tetragonal NbAs (niobium arsenide) (space group I41md) ((110) plane strained biaxially by +1%) was studied in DFT-PBEsol, where its E(ε) − E(0) equals 3.986 meV/atom and its mean in-plane stress (negative in compression) equals 3.892 GPa.
Within GFN1-xTB (tight binding), tetragonal GeSi7 (space group I-42m) ((001) plane strained biaxially by -0.5%) is found to have an E(ε) − E(0) of 0.452 meV/atom and a mean in-plane stress (negative in compression) of -0.656 GPa.
C15 YFe2 (space group Fd-3m) ((111) plane strained biaxially by -3%) was studied in DFT-PBE (remark: doubtful), where its E(ε) − E(0) equals 16.88 meV/atom.
Within EAM (force field), rhombohedral Co2Ni2Cu (space group R3m) ((0001) plane strained biaxially by +0.75%) is found to have an E(ε) − E(0) of 1.317 meV/atom and a mean in-plane stress (negative in compression) of 2.454 GPa.